compound  space group  system  functional  HSE06 exfoliation energy per unit area with many-body dispersion (MBD-FI) [meV Å⁻²]
monoclinic Ge3AsTe6  P2_1/m, no. 11  scheme: MBD-FI, parts: layers  HSE06+MBD-FI (on r2SCAN+rVV10's structures)  27.2
Bi2TeS5  Cmcm  scheme: MBD-FI, parts: layers  HSE06+MBD-FI (on r2SCAN+rVV10's structures, with its gain from restacking)  20.0
distorted 1T-niobium ditelluride  -  scheme: MBD-FI, parts: layers  HSE06+MBD-FI (on r2SCAN+D4's structures)  30.12
1T-vanadium diselenide  -  scheme: MBD-FI, parts: layers  HSE06+MBD-FI (on r2SCAN+rVV10's structures)  19.7
rhombohedral chromium germanium telluride  R-3, no. 148  scheme: MBD-FI, parts: layers  HSE06+MBD-FI (on r2SCAN+rVV10's structures)  16.43
Cd(OH)2  P-3m1  scheme: MBD-FI, parts: layers  HSE06+MBD-FI (on r2SCAN+rVV10's structures)  29.0
monoclinic MoAs2O7  P2_1/c, no. 14  scheme: MBD-FI, parts: layers  HSE06+MBD-FI (on r2SCAN+D4's structures)  14.7
3R-niobium disulfide  -  scheme: MBD-FI, parts: layers  HSE06+MBD-FI (on r2SCAN+rVV10's structures)  21.7
orthorhombic AsPO4  Pnma, no. 62  scheme: MBD-FI, parts: layers  HSE06+MBD-FI (on r2SCAN+D4's structures)  47.2
beta-zirconium nitride bromide  -  scheme: MBD-FI, parts: layers  HSE06+MBD-FI (on r2SCAN+D4's structures)  14.5
tetragonal BiSnO2Br  I4mm, no. 107  scheme: MBD-FI, parts: layers  HSE06+MBD-FI (on r2SCAN+rVV10's structures)  18.1
monoclinic CrTiTe4  C2/m, no. 12  scheme: MBD-FI, parts: layers  HSE06+MBD-FI (on r2SCAN+rVV10's structures)  19.83